Calculated properties

## amorphous InGaZnO4 with a low mass density of 5.24 g cm⁻³, Zn atom (bonded to 4 O; 3.81 Å from the defect) at an O vacancy (charge 0; the missing O was bonded to 1 In, 1 Ga and 1 Zn; nearest metals In at 1.4 Å, Ga at 1.4 Å, Zn at 2.6 Å, Zn at 3.4 Å and Zn at 3.5 Å)
DFT (r2SCAN) results
remark: not checked against measurements; a learned potential made the glass; with the core hole its sign may differ
initial-state Zn 1s binding-energy shift (relative to its element's mean in the defect-free film): 0.40 eV
initial-state Zn 1s binding-energy shift (relative to the same atom without the defect): 0.18 eV

## a-SiO2 (4.1 OH/nm²), reaction hexyne → C6H10(HO)* (in which the surface's Si-O bond parts, with what it took from the surface in brackets; hexyne = 3-hexyne), 1.45 nm² cell, gas at 10 Pa
transition-state theory on rev-vdW-DF2//r2SCAN+rVV10 results
remark: this method missed its lab check on sticking probabilities; one patch of a glass that a learned potential made; the slab has a lower form; with estimated vibrations
log10 of the rate constant of the reaction from the adsorbed state in s⁻¹ (250 °C): -6.5

## bare Ru(0001) surface, reaction Et2S2 → C2H5S* + C2H5S* (Et2S2 = diethyl disulfide), 1.01 nm² cell, gas at 10 Pa
transition-state theory on rev-vdW-DF2//r2SCAN+rVV10 results
remark: this method missed its lab check on sticking probabilities; an upper limit; no saddle was found
log10 of the reaction probability per collision (250 °C): 0.0

## a-HfO2 (6.7 OH/nm²), reaction HfCl4 → HfCl3* + Cl* at a full inhibitor layer of benzenethiol (bound by PhSH + OH* → C6H5S* + H2O; 4.2 per nm²), 1.19 nm² cell, gas at 10 Pa
transition-state theory on optB88-vdW//r2SCAN+rVV10 results
remark: not checked against measurements; one patch of a glass that a learned potential made; with estimated vibrations
log10 of the rate constant of the reaction from the adsorbed state in s⁻¹ (250 °C): 3.3